monoclinic HfO2 in P21/c, interstitial Ta, net spin 1 μB at charge +2 and 0 μB at charge +1 | HISS (remark: this method missed its lab check) | (+/2+) defect level above the top of the valence band 4.89 eV | (+/2+) defect level below the bottom of the conduction band 1.69 eV
reaction Al(CH3)3* → Al(CH3)2* + CH3* on Al-terminated θ-CuAl2(001) precovered with 2.2 hfac per nm², 1.83 nm² cell, hfac: hexafluoroacetylacetonate | r2SCAN+rVV10//rev-vdW-DF2 (remark: the same calculation in rev-vdW-DF2 missed its lab check on clean surfaces' barriers; the surface itself rearranges; counts from the reactant's rearranged layer; the search may have missed a lower arrangement of the layer) | E$_{TS}$ relative to the gas-phase reactant -0.23 eV
an isolated pair of neutral He and Ne atoms, lowest electronic state found, relative to the separate atoms | scalar-relativistic PBE0 (remark: the same calculation in r2SCAN missed its lab check on noble gases' repulsion below 80 eV) | two-body interaction energy at 2 Å separation 0.122 eV | two-body interaction energy at 2.2 Å separation 0.043 eV | two-body interaction energy at 2.4 Å separation 0.012 eV
(101) surface of α-cristobalite SiO$_2$ with a single-silanol density of 4.9 nm⁻², C atom (in C7H11NZr; bonded to 3 H and N; one of 2 alike) of the adsorbed product of the step O-Zr(C5H5)(NMe2)2* + H → O-Zr(C5H5)(NMe2)* + HNMe2 (earlier: ZrCp(NMe2)3 binds at O-H and loses NMe2 as HNMe2), coverage 0.61 per nm² | r2SCAN on r2SCAN+rVV10 geometries (remark: the product may have lower forms) | net Bader charge of the carbon atom in the ground state 0.34 e | Bader charge on core-ionised C, counting the hole's positive charge -0.76 e | adsorbate Bader electron gain in the core-hole state (overstates charge transfer) 0.10
bare (0001) face of ruthenium, reaction HfCp(NMe2)3 → C11H22HfN3* + H* (by C-H scission; HfCp(NMe2)3 = (cyclopentadienyl)tris(dimethylamido)hafnium) at a full inhibitor layer of thiophene (bound by thiophene → C4H4S*; 2.5 per nm²), less one molecule per cell,, 1.57 nm² cell, gas at 10 Pa | transition-state theory on rev-vdW-DF2//r2SCAN+rVV10 (remark: not checked against measurements; with estimated vibrations) | Arrhenius activation energy referenced to the adsorbed state at 250 °C 0.39 eV | log10 of the first-order rate constant for reaction of the adsorbed species, in s⁻¹, at 250 °C 9.3 | log10(k$_{rev}$/s⁻¹) at 250 °C 10.4 | log10 of the fraction of impinging molecules that react at 250 °C -4.2
gaseous Rh(CO)(PF3)⁻, anion of: carbonyl(trifluorophosphine)rhodium | ωB97M-V//ωB97X-D3(BJ) | spin multiplicity of the lowest electronic state 1
gas-phase EI fragmentation NFBr + e⁻ → [NF]⁺ + Br + 2e⁻ | B2GP-PLYP-D3(BJ)//ωB97X-D3(BJ) (remark: not checked against measurements) | thermochemical onset at 0 K 13.64 eV
6.25 cat.% Y + 3.12 cat.% Si co-doped tetragonal HfO$_2$ (P42/nmc) with compensating O vacancies on 1.56% of O sites, stress-free, one quasi-random Hf29Y2SiO63 cell | DFT (r2SCAN) (remark: the same calculation in r2SCAN+rVV10 missed its lab check; the tetragonal cell has distorted in this method) | ΔE vs. Pca2_1 6.0 meV per formula unit
Cl_O defect in a-In-Ga-Zn-O with a cation ratio of In:Ga:Zn = 2:2:1, at an O site originally bonded to In at 2.21 Å, In at 2.23 Å, In at 2.29 Å, In at 2.44 Å, Fermi level at the conduction band minimum, against ½Cl2 and ½O2 | DFT (r2SCAN) (remark: a learned potential made the glass; not checked against measurements; one site in one model; in a larger cell the conduction band may take its electrons) | defect formation energy, q = -1 2.63 eV
CHCHCHCHC* + O* → CCHCHCHC* + OH* step on the (0001) surface of Co | harmonic transition-state theory on rev-vdW-DF2 (remark: this method missed its lab check on barriers; the program warned about an electronic state) | log10 of the forward reaction rate per site in s⁻¹ at unit coverages and 200 °C 3.0 | log10 of the forward reaction rate per site in s⁻¹ at unit coverages and 300 °C 4.8 | log10 of the forward reaction rate per site in s⁻¹ at unit coverages and 400 °C 6.1 | common logarithm of the rate constant of the back reaction in s⁻¹ per site, at 300 °C and unit coverages 4.1
gaseous TiHCl2⁺, singlet, cation of: dichlorohydridotitanium | ωB97M-V//ωB97X-D3(BJ) (remark: a ground state's spin is unsure) | relative electronic energy of the triplet (singlet = 0) 0.05 eV
GaAs (F-43m) with Zn replacing 3.12% of the Ga atoms (6.9×10²⁰ cm⁻³), periodic array of neutral dopants, at the undoped r2SCAN lattice, no spin-orbit coupling | LAK on r2SCAN geometries (remark: not checked against measurements) | dopant scattering strength for holes 0.27 eV from the band edge at scattering vector 0.55 Å⁻¹, as rms matrix element times cell volume 46 eV Å³
SiMe3(NMe2) adsorbed on bare CoSi2(111), ending in a Si-Co-Si trilayer, coverage 0.91 per nm², intact | r2SCAN+rVV10 | Bader net charge on the adsorbed molecule or its fragments -0.04 e | change in work function on adsorption (ΔΦ) -1.56 eV
intermetallic Cu$_3$Pd in Pm$\bar{3}$m, slip by 1/6[11$\bar{2}$] on the (111) plane, between atomic planes 2.12 Å apart | RPBE on r2SCAN geometries (remark: not checked against measurements) | γ$_{usf}$ with in-plane atomic positions held fixed and relaxation along the plane normal 157 mJ/m² | γ-surface energy at the full slip vector, atoms relaxed only perpendicular to the slip plane 102 mJ/m²
adsorbed atomic Si on the Si-terminated surface of (111)-oriented C54 TiSi$_2$, ideal cut, with a the shortest axis and c the longest | DFT (r2SCAN) (remark: not checked against measurements; another, rearranged cut of this plane is lower; the path runs obliquely to this direction) | Vineyard prefactor for hopping along [$\bar{1}$10] 9.1 THz | magnitude of the imaginary phonon frequency at the diffusion saddle point, along [$\bar{1}$10] 2.2 THz
hexagonal La2O3 in P-3m1, interstitial O next to interstitial O, in its lowest form at each charge | DFT (r2SCAN) (remark: not checked against measurements) | minimum principal component of the elastic dipole tensor, charge state -4, Fermi level at the valence band maximum (positive for expansion) 17.2 eV | second-largest principal value of the elastic dipole tensor P$_{ij}$ at q = -4 with the Fermi level at the valence band edge (positive sign for expansion) 25.3 eV | maximum principal elastic dipole, charge -4, E$_F$ − E$_{VBM}$ = 0 (positive for expansion) 34.6 eV
Ru adatom on Cu(111) | r2SCAN+rVV10 | minimum adatom–Cu distance at the TS of the lowest-barrier hop 2.39 angstrom | h$_{TS}$ of the easiest hop (zero at the clean surface's outermost atom) 1.87 angstrom | QTAIM (Bader) charge at the saddle point of the lowest-barrier hop 0.09 e | Hirshfeld spin moment (absolute value) of the diffusing adatom at the top of the lowest hopping barrier 2.59 μB
aluminum nitride (AlN), substitutional Sn impurity at the Al site, net spin 0 μB at charge +1 and 1 μB at charge 0 | HSE06 + one-dimensional multiphonon theory (remark: one charge is never the lowest (negative U); from an extrapolated curve; near or past the s-wave limit, so it only shows fast capture; such values missed their lab check badly, and real capture can be far faster) | direct non-radiative multiphonon capture cross-section for electrons at 300 K, defect initially in charge state +1 4.7e-12 cm² | direct non-radiative multiphonon capture cross-section for electrons at 150 K, defect initially in charge state +1 9.6e-12 cm² | direct non-radiative multiphonon capture cross-section for electrons at 450 K, defect initially in charge state +1 2.9e-12 cm² | C$_n$ (300 K, direct multiphonon capture, defect charge q = +1 before capture) 9.9e-05 cm³/s | local Arrhenius activation energy of the electron-capture cross-section σ$_n$ at about 300 K, trap charge +1 before capture -0.03 eV
amorphous In-Zn-O (In:Zn = 1:5) containing one interstitial O$_2$ molecule, charge -2, as a peroxide ion, with O bonded to Zn at 1.97 Å, Zn at 1.98 Å, and O bonded to Zn at 2.13 Å, In at 2.19 Å, Zn at 2.37 Å | DFT (r2SCAN) (remark: a learned potential made the glass) | d(O–O) 1.484 angstrom | highest local vibrational mode frequency of the defect (harmonic, frozen host) 870 1/cm | Bader charge averaged over those O atoms -0.71 e
electron-impact ion-pair formation from gas-phase SiF$_3$I giving SiF$_2$I⁺ and F⁻ | ωB97M-V//ωB97X-D3(BJ) (remark: not checked against measurements) | thermochemical onset at 0 K 11.46 eV
clean TiN(100) surface, inhibitor layer of hexanethiol (bound by HexSH → C6H13S* + ½ H2), 1.78 nm² cell | rev-vdW-DF2//r2SCAN+rVV10 (remark: r2SCAN+rVV10 missed its lab check on layers' densities and losses; its electronic state is in doubt) | mean reaction energy of the molecules added between 5.6 and 6.2 per nm² 0.60 eV
bond scission of adsorbed CH$_3$C(C)CH that gives CH$_3$C(C)C* and H* on iridium (111) | r2SCAN+rVV10//rev-vdW-DF2 (remark: not checked against measurements) | ΔE$_{rxn}$ (species adsorbed separately) 0.31 eV
bare (110) face of molybdenum, reaction MoCp2H2 → MoH(C5H5)2* + H* (MoCp2H2 = bis(cyclopentadienyl)dihydridomolybdenum) at a full inhibitor layer of acetic acid (bound by AcOH → C2H3O* + O* + ½ H2; 3.9 per nm²), 1.54 nm² cell | r2SCAN+rVV10 (remark: a spectator ligand has slipped on or left its metal) | shorter reacting Mo-H distance at the transition state 1.92 angstrom | longer of the two reacting Mo-H distances at the TS 2.17 angstrom
dissociation of adsorbed Al(N(CH$_3$)$_2$)(C$_2$H$_5$) into adsorbed Al(N(CH$_3$)$_2$) and C$_2$H$_5$ on Al-terminated Al$_3$Ta(110) | harmonic transition-state theory on rev-vdW-DF2 (remark: this method missed its lab check on barriers; the saddle has no imaginary mode on a rigid slab) | log10 of the rate constant of the forward reaction in s⁻¹ at 200 °C 3.1 | log10 of the rate constant of the forward reaction in s⁻¹ at 300 °C 5.0 | log10 of the rate constant of the forward reaction in s⁻¹ at 400 °C 6.3 | common logarithm of the rate constant of the back reaction in s⁻¹ per site, at 300 °C and unit coverages 11.8